Simulation summary

According to MS1, tin-site antimony (site 2 of 4) in Sn2GeSi2 in P1 (1-in-12 replacement) (remark: doubtful: it includes the strain energy of another functional's geometry) has a substitution energy E_sub of 0.68 eV.
According to r²SCAN, gold-site palladium in CoAuSn6 in R-3 (1-in-4 replacement) has a substitution energy E_sub of -0.26 eV.
According to BLYP, Si substituting for Sb in Ba2Sr2Sb2O in I4/mmm (1 in 10) (remark: doubtful: it includes the strain energy of another functional's geometry) has a substitution energy E_sub of 2.52 eV.
According to DFT-LDA, Cu substituting for Zn in Ca2ZnN2 in I4/mmm (1 in 5) (remark: doubtful: it includes the strain energy of another functional's geometry) has a substitution energy E_sub of 0.72 eV.
According to r²SCAN, aluminum-site copper in alpha-Al2O3 in R-3c (1-in-16 replacement) has a substitution energy E_sub of 7.27 eV.
According to HSE, silver-site lead in Mg13Ag2 in P-1 (1-in-6 replacement) has a substitution energy E_sub of 0.42 eV.
At the GGA-PBEsol level, barium-site strontium (site 2 of 2) in Ba2Bi2O7 in Imma (1-in-8 replacement) shows a substitution energy E_sub of -0.04 eV.
According to WC, magnesium-site platinum in ilmenite-type MgGeO3 (1-in-8 replacement) (remark: doubtful: it includes the strain energy of another functional's geometry) has a substitution energy E_sub of 7.80 eV.
According to GGA-PBEsol, carbon-site boron (site 2 of 7) in Sn2Si6C7Ge in Cm (1-in-14 replacement) has a substitution energy E_sub of -0.09 eV.
According to r²SCAN+rVV10, magnesium-site indium (14-fold site) in Mg5PdAl in P4/mmm (1-in-20 replacement) has a substitution energy E_sub of 0.04 eV.
At the r²SCAN level, zinc-site silver in Sc4Ir2PdZn in R-3m (1-in-4 replacement) (remark: doubtful) shows a substitution energy E_sub of 0.33 eV.
At the WC level, arsenic-site lead in SrFe2PAs in I4mm (1-in-5 replacement) (remark: doubtful: it includes the strain energy of another functional's geometry) shows a substitution energy E_sub of 2.55 eV.